Calculated properties

With r²SCAN+rVV10, we obtain for La4Ir2Br (R-3m) a unscreened plasma energy of free electrons of 2.30 eV, a least unscreened plasma energy over polarisations of 1.45 eV, a lowest plasmon of 10.42 eV, a plasmonic quality −ε1/ε2 at 633 nm of 0.15, a sunlight absorbed by an opaque piece of 54 % and a daylight through a 10 nm film of 54 %. Calculations on B3Pt4 (C2/c, no. 15) with r2SCAN yield a unscreened plasma energy of free electrons of 4.67 eV, a plasmonic quality −ε1/ε2 at 633 nm of 0.10, a sunlight absorbed by an opaque piece of 40 %, a daylight through a 10 nm film of 23 % and a mean interband ε2 from 800 to 2500 nm of 37. With r2SCAN, we obtain for CaLaAgAl (F-43m) a unscreened plasma energy of free electrons of 3.96 eV, a lowest plasmon of 11.27 eV, a plasmonic quality −ε1/ε2 at 633 nm of 0.03, a sunlight absorbed by an opaque piece of 44 %, a daylight through a 10 nm film of 24 % and a mean interband ε2 from 800 to 2500 nm of 23. Calculations on B4TbV (Pbam, no. 55) with r2SCAN yield a unscreened plasma energy of free electrons of 1.93 eV, a least unscreened plasma energy over polarisations of 1.52 eV, a lowest plasmon of 19.80 eV, a sunlight absorbed by an opaque piece of 50 %, a daylight through a 10 nm film of 27 % and a width of hyperbolic range of 0.00 eV. With r2SCAN, we obtain for Al3CuNi4 (P4/mmm, no. 123) a unscreened plasma energy of free electrons of 5.94 eV, a least unscreened plasma energy over polarisations of 5.53 eV, a lowest plasmon of 17.61 eV, a plasmonic quality −ε1/ε2 at 633 nm of 0.50, a sunlight absorbed by an opaque piece of 37 % and a daylight through a 10 nm film of 37 %. Calculations on DyPdAl (Pnma) with r2SCAN yield a unscreened plasma energy of free electrons of 3.57 eV, a least unscreened plasma energy over polarisations of 2.84 eV, a lowest plasmon of 14.32 eV, a plasmonic quality −ε1/ε2 at 633 nm of 0.18, a sunlight absorbed by an opaque piece of 40 % and a daylight through a 10 nm film of 25 %. With r2SCAN, we obtain for B2Mn2Ti (I4/mmm, no. 139) a unscreened plasma energy of free electrons of 2.97 eV, a least unscreened plasma energy over polarisations of 2.76 eV, a lowest plasmon of 8.64 eV, a sunlight absorbed by an opaque piece of 42 %, a daylight through a 10 nm film of 15 % and a width of hyperbolic range of 0.00 eV. Calculations on RhSc6Se2 (P-62m, no. 189) with r2SCAN yield a unscreened plasma energy of free electrons of 1.93 eV, a least unscreened plasma energy over polarisations of 1.42 eV, a lowest plasmon of 10.06 eV, a plasmonic quality −ε1/ε2 at 633 nm of 0.22, a sunlight absorbed by an opaque piece of 46 % and a daylight through a 10 nm film of 36 %. With r2SCAN, we obtain for Ga2NbPt9 (P4/mmm, no. 123) a unscreened plasma energy of free electrons of 2.80 eV, a sunlight absorbed by an opaque piece of 40 %, a daylight through a 10 nm film of 10 %, a width of hyperbolic range of 0.00 eV and a mean interband ε2 from 800 to 2500 nm of 33. With r2SCAN, we obtain for Ni2RhW (Pnma, no. 62) a unscreened plasma energy of free electrons of 3.26 eV, a least unscreened plasma energy over polarisations of 2.54 eV, a lowest plasmon of 14.87 eV, a sunlight absorbed by an opaque piece of 38 %, a daylight through a 10 nm film of 10 % and a width of hyperbolic range of 0.00 eV. Calculations on HoCd3 (Cmcm) with r2SCAN yield a unscreened plasma energy of free electrons of 4.78 eV, a least unscreened plasma energy over polarisations of 4.05 eV, a lowest plasmon of 10.58 eV, a plasmonic quality −ε1/ε2 at 633 nm of 0.52, a sunlight absorbed by an opaque piece of 36 % and a daylight through a 10 nm film of 29 %. With r2SCAN, we obtain for InTi6V (R-3m, no. 166) a unscreened plasma energy of free electrons of 2.06 eV, a lowest plasmon of 15.69 eV, a sunlight absorbed by an opaque piece of 48 %, a daylight through a 10 nm film of 23 %, a width of hyperbolic range of 0.00 eV and a mean interband ε2 from 800 to 2500 nm of 30. Calculations on AgAuGa2Sc4 (R-3m, no. 166) with r2SCAN yield a unscreened plasma energy of free electrons of 3.53 eV, a lowest plasmon of 13.08 eV, a sunlight absorbed by an opaque piece of 50 %, a daylight through a 10 nm film of 31 %, a width of hyperbolic range of 0.00 eV and a mean interband ε2 from 800 to 2500 nm of 22. With r²SCAN+rVV10, we obtain for Br3FK9O2 (P-3m1, no. 164) a unscreened plasma energy of free electrons of 1.99 eV, a least unscreened plasma energy over polarisations of 1.76 eV, a lowest plasmon of 1.19 eV, an interband onset of 1.48 eV, a width of clear window above plasmon of 0.29 eV and a sunlight absorbed by an opaque piece of 79 %. With r2SCAN, we obtain for N4ScZr4 (I4/m, no. 87) a unscreened plasma energy of free electrons of 4.15 eV, a least unscreened plasma energy over polarisations of 3.74 eV, a lowest plasmon of 14.97 eV, a plasmonic quality −ε1/ε2 at 633 nm of 0.49, a sunlight absorbed by an opaque piece of 37 % and a daylight through a 10 nm film of 28 %. Calculations on Ga4Pd5Y2 (Fmmm, no. 69) with r2SCAN yield a unscreened plasma energy of free electrons of 3.71 eV, a least unscreened plasma energy over polarisations of 2.93 eV, a lowest plasmon of 13.04 eV, a plasmonic quality −ε1/ε2 at 633 nm of 0.47, a sunlight absorbed by an opaque piece of 40 % and a daylight through a 10 nm film of 41 %. Calculations on La3Pt2Al9 (Immm) with r2SCAN yield a unscreened plasma energy of free electrons of 3.24 eV, a least unscreened plasma energy over polarisations of 2.41 eV, a lowest plasmon of 14.19 eV, a sunlight absorbed by an opaque piece of 43 %, a daylight through a 10 nm film of 19 % and a width of hyperbolic range of 0.00 eV. Calculations on GaLa2Ni4Sb3 (P-4m2, no. 115) with r2SCAN yield a unscreened plasma energy of free electrons of 4.01 eV, a least unscreened plasma energy over polarisations of 3.26 eV, a lowest plasmon of 14.76 eV, a sunlight absorbed by an opaque piece of 49 %, a daylight through a 10 nm film of 32 % and a width of hyperbolic range of 0.00 eV. With r2SCAN, we obtain for Ag2Au8In (C2/m, no. 12) a unscreened plasma energy of free electrons of 6.69 eV, a least unscreened plasma energy over polarisations of 6.48 eV, a plasmonic quality −ε1/ε2 at 633 nm of 2.6, a sunlight absorbed by an opaque piece of 21 %, a daylight through a 10 nm film of 48 % and a width of hyperbolic range of 0.00 eV. Calculations on GaHf3Pt12 (P4/mmm, no. 123) with r2SCAN yield a unscreened plasma energy of free electrons of 2.59 eV, a least unscreened plasma energy over polarisations of 2.36 eV, a lowest plasmon of 13.43 eV, a sunlight absorbed by an opaque piece of 45 %, a daylight through a 10 nm film of 13 % and a width of hyperbolic range of 0.00 eV. With r2SCAN, we obtain for La4PdPt3 (Pmm2) a unscreened plasma energy of free electrons of 4.90 eV, a least unscreened plasma energy over polarisations of 4.07 eV, a lowest plasmon of 11.22 eV, a sunlight absorbed by an opaque piece of 46 %, a daylight through a 10 nm film of 34 % and a width of hyperbolic range of 0.00 eV. With r2SCAN, we obtain for La3Mg4Sc (P4/mmm, no. 123) a unscreened plasma energy of free electrons of 2.53 eV, a least unscreened plasma energy over polarisations of 1.80 eV, a lowest plasmon of 10.69 eV, a plasmonic quality −ε1/ε2 at 633 nm of 0.54, a sunlight absorbed by an opaque piece of 38 % and a daylight through a 10 nm film of 30 %. Calculations on Al5Au2Sr (Immm, no. 71) with r2SCAN yield a unscreened plasma energy of free electrons of 4.93 eV, a least unscreened plasma energy over polarisations of 4.36 eV, a lowest plasmon of 14.27 eV, a sunlight absorbed by an opaque piece of 41 %, a daylight through a 10 nm film of 14 % and a width of hyperbolic range of 0.00 eV. With r2SCAN, we obtain for SnVY (P4/nmm, no. 129) a unscreened plasma energy of free electrons of 2.25 eV, a lowest plasmon of 14.76 eV, a sunlight absorbed by an opaque piece of 53 %, a daylight through a 10 nm film of 34 %, a width of hyperbolic range of 0.00 eV and a mean interband ε2 from 800 to 2500 nm of 21.